Computed values

orthorhombic Ni5RuSi6 (space group Pmm2) by PET-OMat-S (machine-learned potential) (remark: doubtful: it relaxed to a cell whose proportions differ from the given one's by over 8%) => V/N 11.9 Å3/atom
monoclinic Cs4Se2TeS3 (space group Cc), P1-ordered, unlike-pair fraction 38% by PET-MAD-S 1.6 (machine-learned potential) => V/N 38.2 Å3/atom
TlGeTe3 (space group P21/m), at 0.5 GPa by r2SCAN meta-GGA (remark: doubtful: the cells may differ in a second way, such as a distortion that only some of them made, so their differences needn't come from the stated change) => V/N 30.6 Å3/atom
monoclinic TaAs2 (space group C2/m), +3% axial strain in the [010] direction by r2SCAN meta-GGA => V/N 18.4 Å3/atom
RhNiAl2 (space group Fm-3m) by SCAN+rVV10 => V/N 12.3 Å3/atom
trigonal Sn4TeS7 (space group P3m1), +1.5% biaxial strain parallel to (0001) by r2SCAN+D3(BJ) => V/N 24.9 Å3/atom
rhombohedral C4F6 (space group R-3m) by DFT-LDA => V/N 11.5 Å3/atom
rhombohedral AlW3Nb3Ti (space group R3) by MACE-MPA-0 (machine-learned potential) => V/N 16.8 Å3/atom